Computed values

rhombohedral Co2CuAl2 [R-3m] by SOGGA => mean density of states in a window of roughly ±0.4 eV centred on EF 1.004 states/eV per atom, spin polarisation near the Fermi level -48.78 %, largest local spin magnetic moment μ_spin 1.134 μB
La7In [Fm-3m], neutral In vacancy, 32-atom cell by r2SCAN+SOC => mean density of states in a window of roughly ±0.4 eV centred on EF 1.317 states/eV per atom
CrB-type zirconium monosilicide by r2SCAN meta-GGA => mean density of states in a window of roughly ±0.4 eV centred on EF 0.318 states/eV per atom
monoclinic ordered HfS0.5Te1.5 [Pm], antimony dopant on a tellurium site (site 2 of 3), on 1 of 12 sublattice sites by r2SCAN+D3(BJ) => mean density of states in a window of roughly ±0.4 eV centred on EF 0.229 states/eV per atom
L12 Pt3Sn [Pm-3m], titanium dopant on a tin site, on 1 of 8 sublattice sites by HSE06 hybrid DFT => mean density of states in a window of roughly ±0.4 eV centred on EF 0.241 states/eV per atom
tetragonal VAu6Ag [P4/mmm], neutral vacancy on the gold sublattice (next to 4 Ag and 8 Au), 32-atom supercell by HSE06 hybrid DFT (remark: doubtful: the cells may be in different spin or electronic states, so their differences needn't come from the stated change) => mean density of states in a window of roughly ±0.4 eV centred on EF 0.311 states/eV per atom, largest local spin magnetic moment μ_spin 2.667 μB
NbMo2SSe5, 2D slab by HSE06 hybrid DFT => mean density of states in a window of roughly ±0.4 eV centred on EF 0.237 states/eV per atom
tetragonal BaAuAl6 [P4/mmm] by DFT-LDA => mean density of states in a window of roughly ±0.4 eV centred on EF 0.266 states/eV per atom
monoclinic Sr6N2OF3 [C2/m] by DFT-LDA => mean density of states in a window of roughly ±0.4 eV centred on EF 0.252 states/eV per atom
HfZr2Pd [P4/mmm], Cu substituting for Pd, 1 in 8 by GGA-PBEsol => mean density of states in a window of roughly ±0.4 eV centred on EF 0.877 states/eV per atom
trigonal TaNbCN [P3m1], lead dopant on a tantalum site (next to 6 C), on 1 of 12 sublattice sites by GGA-PBEsol => mean density of states in a window of roughly ±0.4 eV centred on EF 0.371 states/eV per atom
tetragonal tungsten hemiboride [I4/mcm], manganese dopant on a tungsten site, dopant: Mn, 25% by WC => mean density of states in a window of roughly ±0.4 eV centred on EF 0.590 states/eV per atom, spin polarisation near the Fermi level -7.64 %, net magnetic moment of the simulation cell (spin only) 1.388 μB, largest local spin magnetic moment μ_spin 1.418 μB